DFT results

CoNiB2 (100) (No. 12), 3.6 Å slab by MACE-MPA-0 (machine-learned potential) → surface energy per unit area 2.08 J/m^2
Cd2HgZn2S5 (No. 8) by PET-OMAD-S (machine-learned potential) → formation energy -0.61 eV/atom
theta-Al2O3 (C2/m), (100) surface, 5.8 Å film by HSE06+D3(BJ) → electron affinity χ 2.39 eV [measured: Al2O3 (amorphous): electron affinity 3 eV]
FePdSn4 (No. 97) by GGA-PBEsol → density of electronic states g(E) within roughly 0.4 eV on either side of the Fermi level 0.586 states/eV per atom, near-E_F spin polarization -25.21 %, largest local magnetic moment (spin contribution) 1.459 Bohr magnetons
MgZnS2 (11-20) (No. 160), 5.8 Å slab by HSE06@PBE → ionisation energy 6.86 eV
Mn3FeCo4B4 (No. 38) by GGA-PBE → density of electronic states g(E) within roughly 0.4 eV on either side of the Fermi level 0.834 states/eV per atom, near-E_F spin polarization -7.45 %, largest local magnetic moment (spin contribution) 1.569 Bohr magnetons
Co2PtNi2 (11-20) (No. 160), 6.4 Å slab by GGA-PBEsol → average nearest-neighbor distance 2.376 Å, slab thickness d between the centres of the outermost atoms 5.403 Å, min. internuclear distance 2.298 Å
VPtNi (010) (No. 44), 3.7 Å slab by GGA-PBE → average nearest-neighbor distance 2.426 Å, slab thickness d between the centres of the outermost atoms 1.858 Å, min. internuclear distance 2.373 Å
rock-salt lanthanum antimonide (001), 19.6 Å slab by PET-OMat-S (machine-learned potential) → surface energy per unit area 0.48 J/m^2
Ta3NbC4 (010) (No. 12), 7.9 Å slab by PET-MAD-S 1.6 (machine-learned potential) → surface energy per unit area 3.56 J/m^2
PbCdSeTe (R3m), (11-20) surface, 4.4 Å film by WC → theoretical lowest direct band-gap energy E_dir 2.150 eV
WCr3O8 (No. 65), neutral chromium monovacancy (site 1 of 2), 24 atoms/cell by GGA-PBEsol (remark: doubtful: the average over energy may be far from the value at the Fermi level itself, and can even change the other way) → near-E_F spin polarization 83.01 %
CaF2-type cobalt disilicide (111), 18.4 Å slab by r²SCAN → density of electronic states g(E) within roughly 0.2 eV on either side of the Fermi level 0.451 states/eV per atom
beta-TaNO (P21/c), (001) surface, 7.7 Å film by r²SCAN → average nearest-neighbor distance 1.944 Å, slab thickness d between the centres of the outermost atoms 7.297 Å, min. internuclear distance 1.905 Å
WC-type niobium nitride (11-20) (No. 187), 11.8 Å slab by DFT-LDA → density of electronic states g(E) within roughly 0.2 eV on either side of the Fermi level 0.425 states/eV per atom
InAl2N3, slab model of the (11-20) surface, slab thickness of about 10 Å, indexed in the ordered cell, In atoms nearest the surface replaced with Ga by GGA-PBE → electron affinity χ 4.12 eV